Experiment gives NbCuO3 (phase not stated) a band gap of 2.0 eV (approximate).
Q: What does DD-RSH-CAM give for rhombohedral NbCuO3 (space group No. 148)?
A: The calculated band gap is 3.0 eV.

Task: estimate the HISS result for trigonal Zr3HfSTe7 (space group No. 156).
Answer: density of states within about 0.4 eV of the Fermi level 0.100 states/eV per atom

Q: What does PET-MAD-S 1.6 (machine-learned potential) give for the (001) surface of Hf2Mo2C3 (space group C2/m) (10.4 Å film)?
A: The surface energy is 2.2 J/m².

Q: What does r2SCAN give for the (010) surface of Mg3Ag2Ga9 (space group C2/m) (9.6 Å film)?
A: The work function is 4.4 eV.